Computed values

Calculations on a neutral missing C atom in potassium silver carbonate (KAgCO3) in Pcca (24-atom cell, μ_i = μ_i(pure element)) with GGA-PBEsol yield a formation energy of 7.87 eV.
Calculations on the Pu2Pt(001) surface in Pnma (thickness t = 4.6 Å) with PBEsol+SOC yield a calculated band gap of 0.00 eV.
With GGA-PBEsol, we obtain for MgCd4S5 in R3m a hole mass (harmonic mean over directions) of 0.362 m_e.
Calculations on the Sn2GeSi(100) surface in Ama2 (H-terminated 8.5 Å slab) with optB88-vdW yield an ionization energy of 4.76 eV.
With r²SCAN, we obtain for the (110) surface of TlInF3 in C2/m (8.4 Å film) an electron affinity of 3.07 eV.
Calculations on Al incorporated on the Ge sublattice (site 1 of 2) in Hf3Ge3N8 in C2 (on 1 of 6 sublattice sites) with BEEF-vdW (remark: doubtful: it includes the strain energy of another functional's geometry) yield a substitution energy of -1.49 eV.
Calculations on a neutral missing As atom (site 2 of 4) in In5Ga2P3As4 in Cm (periodic cell with 42 atoms) with r²SCAN (remark: doubtful: the moment doesn't fit the electron count, so bands are partly filled on this k-mesh) yield a calculated gap between filled and empty levels of 0.000 eV.
Calculations on a neutral Pd vacancy (next to 12 Pd) in Pd4Ag in R-3m (35-atom cell, Pd-rich) with GGA-PBEsol yield a formation energy of 1.44 eV.